With r2SCAN+rVV10, we obtain for Y5Sb4Te (I4/mmm) an ε2 at 3 eV excluding the intraband (Drude) term of 10 and an ε2 at 5 eV excluding the intraband (Drude) term of 9.8.